* HfNbZr2Ti2N6 (Amm2): DFT-PBEsol avg. distance from Nb to its 6 NNs 2.215 Å
* ordered HfZrTa₀.₅Nb₀.₅N₃ (C2): DFT-PBEsol avg. distance from Nb to its 6 NNs 2.262 Å, avg. distance from Ta to its 6 NNs 2.219 Å